At the r²SCAN level, HfMnPt$_{2}$ (P4/mmm) shows a maximum spin moment within an atomic sphere of 3.84 μ_B.

According to r²SCAN+rVV10, Na$_{2}$AgCeCl$_{8}$ (P$\bar{1}$) has a maximum spin moment within an atomic sphere of 0.38 μ_B.

According to r²SCAN+rVV10, C$_{6}$H$_{8}$MnN$_{8}$O$_{4}$ (Pnnm) has a maximum spin moment within an atomic sphere of 4.21 μ_B and a ΔE (lowest non-altermagnetic order minus lowest altermagnetic order) of -6.2 meV per magnetic atom.

According to r²SCAN, CaGeIrO$_{5}$ (C2/c) has a maximum spin moment within an atomic sphere of 0.20 μ_B, a mean spin splitting ⟨ΔE$_{s}$⟩ of the filled bands (topmost 1 eV) of 0.033 eV, a mean spin-splitting energy over the first 1 eV of the unoccupied bands of 0.016 eV and a ΔE (lowest non-altermagnetic order minus lowest altermagnetic order) of -0.2 meV per magnetic atom.

According to r²SCAN, MnRhVSe$_{4}$ (P1) has a maximum spin moment within an atomic sphere of 4.19 μ_B.

At the r²SCAN+U level, CaNi(SO4)2 (C2/m) shows a maximum spin moment within an atomic sphere of 1.73 μ_B.

At the r²SCAN level, Ti$_{3}$Cr$_{2}$Ga$_{6}$ (Pmmn) shows a maximum spin moment within an atomic sphere of 2.81 μ_B, a mean spin splitting ⟨ΔE$_{s}$⟩ of the filled bands (topmost 1 eV) of 0.055 eV, a mean spin-splitting energy over the first 1 eV of the unoccupied bands of 0.043 eV, a highest degree of spin polarisation of an electric current of 5 % and a ΔE (lowest non-altermagnetic order minus lowest altermagnetic order) of 24 meV per magnetic atom.

At the r²SCAN level, MnCu$_{8}$ (I4/mmm) shows a maximum spin moment within an atomic sphere of 3.91 μ_B.

According to r²SCAN+U, GdV$_{2}$O$_{4}$ (C2) has a maximum spin moment within an atomic sphere of 6.83 μ_B and a ΔE (lowest non-altermagnetic order minus lowest altermagnetic order) of -0.2 meV per magnetic atom.

At the r²SCAN level, ScZrFeCo (F$\bar{4}$3m) shows a maximum spin moment within an atomic sphere of 1.44 μ_B.

At the r²SCAN level, LaAg$_{2}$IrO$_{6}$ (P2$_{1}$/c) shows a maximum spin moment within an atomic sphere of 0.65 μ_B and a ΔE (lowest non-altermagnetic order minus lowest altermagnetic order) of -7.1 meV per magnetic atom.

At the r²SCAN level, BaPd$_{4}$F$_{12}$ (Im$\bar{3}$m) shows a maximum spin moment within an atomic sphere of 0.79 μ_B, a mean spin splitting ⟨ΔE$_{s}$⟩ of the filled bands (topmost 1 eV) of 0.019 eV, a mean spin-splitting energy over the first 1 eV of the unoccupied bands of 0.021 eV, a highest degree of spin polarisation of an electric current of 14 % and a ΔE (lowest non-altermagnetic order minus lowest altermagnetic order) of 16 meV per magnetic atom.